La3CuGe (space group C2/m) / r2SCAN / mean Bader basin volume V_Bader of La 29.3 Å3 / mean Bader basin volume V_Bader of Cu 24.3 Å3 / mean Bader basin volume V_Bader of Ge 34.1 Å3
RbTl2ScF6 (space group P21/c) / r2SCAN / main component Vzz of the EFG tensor at Sc 1.00 ×10²¹ V/m² / scandium electric field gradient (EFG) asymmetry parameter 0.92 / absolute value of eQV_zz/h at the scandium nucleus 5.34 MHz / highest-frequency Sc NQR line 1.04 MHz
stannite-type Cu2CoSiS4 / r2SCAN / hydrostatic pressure coefficient of the energy gap -15.2 meV/GPa / calculated band-gap deformation potential dE_g/d ln V 1.35 eV / calculated direct-gap volume deformation potential aV 0.40 eV / d ln M/d ln V 0.21 / bulk modulus −V(∂P/∂V) 88.5 GPa
Ba6As3O2 (space group I4/mmm) / r2SCAN+rVV10 / bulk modulus 41 GPa
Ag7Au2In2Sn (space group Imm2) / r2SCAN / average imaginary part of the interband relative permittivity (800–2500 nm) 52
rock-salt CaSe (space group Fm-3m) / r2SCAN+rVV10 / electron effective mass 0.40 m_e
CaAgSF (space group P4/nmm) / r2SCAN shifted to the HSE06 gap / calculated absorption onset relative to the band gap 0.03 eV / threshold energy for direct absorption of 10 per micrometer 3.91 eV / linear absorption coefficient (direct transitions, 589 nm) 0.00 per μm / ideal solar cell efficiency for a 0.5 μm thick absorber with direct absorption only 15.0 %
SrZn2Bi2 (space group I4/mmm) / r2SCAN+rVV10 / interband contribution to ε2 at 0.5 eV 15 / interband contribution to ε2 at 0.75 eV 16 / interband contribution to ε2 at 1 eV 14 / interband contribution to ε2 at 1.25 eV 8.5 / interband contribution to ε2 at 1.5 eV 10 / interband contribution to ε2 at 2 eV 19
BaSr(CN2)Cl2 (space group Cm) / r2SCAN / effective mass of holes at 2° to the a-axis 2.5 m_e / hole eff. mass (b direction) 11 m_e
PbSiH2F8 (space group C2/m) / HSE06 / calculated smallest direct band-gap energy Eg,dir 6.55 eV / calculated electronic band gap Eg with SOC included 5.90 eV / calculated min. direct gap (incl. SOC) 6.04 eV
C14H10MnN6O4 (space group Cc) / r2SCAN+rVV10 / occupation n_2p per N atom 3.0 / occupied N 2p band centre relative to the VBM -5.88 eV / occupation n_1s per H atom 0.6 / occupied H 1s band centre relative to the VBM -6.97 eV
Li5Cu4P6 (space group Immm) / r2SCAN / interband contribution to ε2 at 0.5 eV 11 / interband contribution to ε2 at 0.75 eV 9.2 / interband contribution to ε2 at 1 eV 8.4 / interband contribution to ε2 at 1.25 eV 6.6 / interband contribution to ε2 at 1.5 eV 4.3 / interband contribution to ε2 at 2 eV 3.5
Rb2Pu2HfS6 (space group C2/m) / r2SCAN+rVV10 / mean Bader basin volume V_Bader of Rb 28.4 Å3 / mean Bader basin volume V_Bader of Pu 20.5 Å3 / mean Bader basin volume V_Bader of Hf 12.5 Å3 / mean Bader basin volume V_Bader of S 32.2 Å3
FeCo4Ni4 (space group I4/mmm) / r2SCAN / bare plasma frequency ωpl 6.23 eV / RMS Fermi velocity 4.07 ×10⁵ m/s / product of electrical resistivity ρ and carrier mean free path λ 7.98 ×10⁻¹⁶ Ω m² / ωp,min 5.98 eV / plasma frequency along the direction where it is highest 6.35 eV / product of resistivity and electron mean free path along the most favourable axis 7.74 ×10⁻¹⁶ Ω m²
SrTeSe3 (space group Pnma) / r2SCAN+rVV10 / single-crystal elastic constant C11 66.3 GPa / single-crystal elastic constant C12 41.4 GPa / single-crystal elastic constant C13 39.6 GPa / single-crystal elastic constant C22 82.8 GPa / single-crystal elastic constant C23 28.2 GPa / single-crystal elastic constant C33 86.3 GPa
Pd3GaAs (space group Pmc21) / r2SCAN / minimum palladium–arsenic bond distance d_min 2.45 Å / minimum palladium–gallium bond distance d_min 2.50 Å
CrFeB2 (space group Pmc21) / r2SCAN / main component Vzz of the EFG tensor at Cr -1.36 ×10²¹ V/m² / chromium electric field gradient (EFG) asymmetry parameter 0.74 / absolute value of eQV_zz/h at the chromium nucleus 4.95 MHz / highest-frequency Cr NQR line 2.69 MHz / main component Vzz of the EFG tensor at Fe 2.43 ×10²¹ V/m² / iron electric field gradient (EFG) asymmetry parameter 0.30
BiVSbO6 (space group C2/c) / r2SCAN+U / absolute value of eQV_zz/h at the vanadium nucleus 9.06 MHz / highest-frequency V NQR line 1.94 MHz / main component Vzz of the EFG tensor at Sb -8.95 ×10²¹ V/m² / antimony electric field gradient (EFG) asymmetry parameter 0.66 / absolute value of eQV_zz/h at the antimony nucleus 118 MHz / highest-frequency Sb NQR line 32.9 MHz
RbFeTc2O8 (space group P-3m1) / r2SCAN+U / Fe local moment 3.46 Bohr magnetons / Tc local moment -0.19 Bohr magnetons
Cs3RbBr4 (space group Cmmm) / r2SCAN+rVV10 shifted to the HSE06 gap / long-wavelength refractive index 1.62 / ε∞ 2.61 / n at 589 nm 1.64 / birefringence Δn at long wavelengths 0.000 / birefringence at 589 nm 0.001 / Abbe number Vd 38
Y2CoIrAl (space group Imm2) / r2SCAN / volume magnetization μ0M 0.12 T / Fermi-level spin polarization 13 %
MnRh2Ir (space group I4/mmm) / r2SCAN / minimum manganese–iridium bond distance d_min 2.69 Å / first-neighbor distance r(Rh–Rh) 2.69 Å
BaIrPdAs2 (space group I-4m2) / r2SCAN / Fermi-level DOS including spin-orbit effects 0.66 per eV per atom
Ba2MgIr (space group R3m) / r2SCAN+rVV10 / average Ba Bader charge 0.81 e / average Mg Bader charge 1.19 e / average Ir Bader charge -2.81 e
SrAl4 (space group I4/mmm) / r2SCAN / average imaginary part of the interband relative permittivity (800–2500 nm) 20
Ba3Rh2In3 (space group Cmcm) / r2SCAN / average Ba Bader charge 1.13 e / average Rh Bader charge -1.20 e / average In Bader charge -0.33 e
C15H16N2O3 (space group P-1) / HSE06 / calculated band gap 4.2 eV
Sc2AgIn (space group P4/mmm) / r2SCAN / R(450 nm) 41 % / R(550 nm) 45 % / R(633 nm) 47 % / R(650 nm) 48 %
CaInSn (space group P21/c) / r2SCAN / density of states at the Fermi level 0.19 per eV per atom
CaLa2IrO6 (space group P21/c) / HSE06 / calculated band gap 1.5 eV
Sr3Ir2Zn4 (space group C2/m), 193Ir Mössbauer spectrum / r2SCAN / δIS (Ir, rel. to Ir metal) 0.99 mm/s
Ni2FeGe (space group P21/m) / r2SCAN / main component Vzz of the EFG tensor at Fe 2.67 ×10²¹ V/m² / iron electric field gradient (EFG) asymmetry parameter 0.98 / main component Vzz of the EFG tensor at Ge 2.46 ×10²¹ V/m² / germanium electric field gradient (EFG) asymmetry parameter 0.25 / absolute value of eQV_zz/h at the germanium nucleus 11.7 MHz / highest-frequency Ge NQR line 1.93 MHz